formula & space group & method & mean electron mass [electron masses] \\
\hline
EuPdSbO6 & P-31c & r²SCAN & 19.00 \\
PaNbO5 & P2221 & r²SCAN & 1.20 \\
GaCs₃As₂ & P2₁/c, no. 14 & r2SCAN+rVV10 & 0.30 \\
RbS₂ & I-42d, no. 122 & r2SCAN+rVV10 & 3.80 \\